DFT results

PET-MAD-S 1.6 (machine-learned potential) gives Cd5Se4Te [R-3m] a formation energy of -0.6 eV per atom.

DFT-r2SCAN gives Nb4CuAg [P4mm] a volume of 17 Å³ per atom.

DFT-PBEsol predicts that Cu2InGaTe4 [I-42m] (biaxially strained by +1% in the (001) plane) has an energy relative to the unstrained cell of 1.047 meV/atom and a mean in-plane stress, positive in tension of 0.601 GPa.

DFT-PBEsol predicts that TaAu [Pmmn] has a bulk modulus of 218 GPa.

DFT (LDA) predicts that AlGaSe2 [Cm] (remark: without LO-TO splitting) has a highest zone-center phonon of 413 cm⁻¹.

DFT-PBEsol gives BaSnSeTe [Pmm2] a hole mass (harmonic mean over directions) of 0.137 m_e.

r2SCAN-L gives KRbMgZn2Se4 [Cm] an electron effective mass of 0.24 electron masses.

DFT-r2SCAN predicts that Cs2Rb2I3Br [Cm] has a highest zone-centre vibration of the computed cell of 82.53 cm⁻¹ and an energy of mixing from CsRbBr2 and CsRbI2 in the P-6m2 structure of 5.823 meV/atom.

DFT-PBEsol gives TaMoCoPt [Pmmm] a formation energy of -0.3 eV per atom.

DFT-r2SCAN predicts that Mo3WO12 [P1] (biaxially strained by -3% in the (001) plane) has an energy relative to the unstrained cell of 7.774 meV/atom and a mean in-plane stress, positive in tension of -3.499 GPa.

DFT-HSE06 predicts that In5NP3As [Imm2] (remark: doubtful: it includes the strain energy of another functional's geometry) has a formation energy of -0.2 eV per atom.

DFT-r2SCAN predicts that LaTiN2 [P4/mmm] has a calculated band gap of 0.0 eV.

optB86b-vdW predicts that ScNb2Zn [P4/mmm] has a volume of 18 Å³ per atom.

DFT-PBEsol predicts that VRuAgZn [F-43m] has a formation energy of 0.1 eV per atom.

HSE03 predicts that Ni3Si [Pm-3m] has a volume of 10 Å³ per atom.

DFT-PBEsol gives Hf4Ru [I4/m] a bulk modulus of 133 GPa.